uncovered (110) face of molybdenum, band of the in-plane vibration of H bonded to three Mo (mixed with the up-and-down vibration of H bonded to three Mo; the lower in wavenumber of 2 such; one mode per cell) at the reacting site after the step Et* → CH2=CH2* + H* (earlier: Et is adsorbed alone), 1.1 nm² supercell by rev-vdW-DF2 (remark: such values missed their lab check in r2SCAN+rVV10; the product may have lower forms) -> ν̃_harm 790 cm⁻¹
one Sc atom on free-standing monolayer 1H-MoSe2 with two neighbouring empty Se columns, where it lands by r²SCAN+rVV10 (remark: this method missed its lab check) -> d⊥ from the sheet mid-plane 2.15 Å
In₄AsP₃ [P-43m], Pdᵢ defect, ordered structure, atoms exchanged with the bulk elements by DFT-HSE06 (remark: a lower state may be missing; a hybrid suits this metal reservoir poorly; not checked against measurements) -> formation energy with the Fermi level at midgap 0.41 eV, most stable charge state with the Fermi level at midgap 0.00 e, defect formation energy ΔHD,q (q = +1, EF = EV) 0.27 eV, defect formation energy ΔHD,q (q = 0, EF = EV) 0.41 eV
zircon (ZrSiO₄), La_Zr-N_O, charge 0, spin 1, about Cs symmetry, nucleus: Zr with 7 O at 2.05 to 2.30 Å and 1 N at 2.29 Å, 2.29 Å from the atom with the most spin by DFT-HSE06 (remark: the ground state is unsure; the isotropic part is numerically unsure by about 3 MHz; the isotropic part lacks core polarization) -> zirconium-91 principal hyperfine coupling (smallest in magnitude) 9.10 MHz, intermediate-magnitude principal value of the ⁹¹Zr hyperfine tensor 9.64 MHz, zirconium-91 principal hyperfine coupling (largest in magnitude) 11.1 MHz
the gas-phase insertion SiH(CH3)3 + GeH2 → CH3Si(CH3)2GeH3 by PW6B95-D3(BJ)//ωB97X-D3(BJ) (remark: the same calculation in ωB97M-V missed its lab check on activation energies; a lower saddle may exist) -> singlet TS enthalpy relative to isolated reactants (T = 298 K) -36.3 kJ mol⁻¹
α-Al2O3 [R-3c], Hg on Al's site, net spin 1 μB at charge -2 and 0 μB at charge -3 by r²SCAN + one-dimensional multiphonon theory with HSE06 coupling (remark: such values missed their lab check badly, and real capture can be far faster) -> direct multiphonon electron capture cross-section at 300 K, charge state -2 1.4e-18 cm²
Si dangling bond backed by three O close to the nitrided-SiO₂/Si₀.₇₅Ge₀.₂₅(110) interface, with Si₀.₇₅Ge₀.₂₅(110) strained to match Si, 6.1 Å into the amorphous SiO2 from interface 1, total charge 0, reaction: Si• + HF → Si-F + H by HISS (remark: one path at one site in one model; the released atom ends up bonded, not free; not checked against measurements) -> apparent reaction barrier measured from the isolated neutral dangling bond and gaseous HF 0.84 eV, final-state energy on the reaction path, measured from the unreacted neutral dangling bond and isolated HF -1.96 eV
gaseous Mg(SiMe3)2, name: bis(trimethylsilyl)magnesium by r²SCAN-D4//ωB97X-D3(BJ) (remark: not checked against measurements) -> vertical ionization energy 6.84 eV, adiabatic ionization energy 6.35 eV, adiabatic EA 0.64 eV, E(neutral) − E(anion) at the anion's equilibrium geometry 1.21 eV
C [Fd-3m], Al_C-Ge_C, charge +1, atom: Ge with 3 C at 1.82 Å and 1 Al at 2.25 Å, part of the defect by r²SCAN ΔSCF (remark: such values missed their lab check; one k-point can split like atoms by about 0.3 eV) -> Ge 2p core-level binding energy shift relative to substitutional Ge on the C site in charge state 0 1.16 eV, initial-state contribution to the Ge 2p core-level shift relative to substitutional Ge on the C site in charge state 0 1.24 eV, Ge 2p XPS shift due to final-state effects (referenced to germanium substituting for carbon in the 0 charge state) -0.08 eV
gaseous ZrCl3(OAc), name: (acetato)trichlorozirconium by G0W0@ωB97X-D3(BJ)//ωB97X-D3(BJ) (remark: not checked against measurements) -> EB of occupied level 7 (numbered from the HOMO, degenerate levels grouped) 13.0 eV, EB of occupied level 8 (numbered from the HOMO, degenerate levels grouped) 13.3 eV, EB of occupied level 9 (numbered from the HOMO, degenerate levels grouped) 13.5 eV, EB of occupied level 10 (numbered from the HOMO, degenerate levels grouped) 15.1 eV, EB of occupied level 11 (numbered from the HOMO, degenerate levels grouped) 15.5 eV, EB of occupied level 12 (numbered from the HOMO, degenerate levels grouped) 17.2 eV
TiSi₂ [Fddd], free-standing (111) nanofilm (thickness 0.87 nm), shortest axis a, longest axis c, slab of 14 atomic planes terminated by Si on both sides, cut 0.28 Å above the next Si plane, top face carrying an ordered H layer at 4.4 atoms nm⁻², at 300 K with current in the [10-1] direction by RPBE on rescaled r²SCAN geometries (remark: not checked against measurements; for the clean film: partly reconstructed from the ideal cut) -> ballistic conductance ratio G/G_clean (same crystallographic direction) 0.849
W-doped 2H-MoSe₂ (P63/mmc) with 4.17% of Mo sites substituted (6.7×10²⁰ cm⁻³), bulk layered compound, periodic impurities in the neutral charge state, lattice vectors from r2SCAN+rVV10 before doping, SOC off by HSE06 on r²SCAN+rVV10 geometries (remark: not checked against measurements) -> cell volume times rms matrix element of the dopant potential between conduction states separated by 0.63 Å⁻¹ and lying 0.01 eV from the band edge 6 eV Å³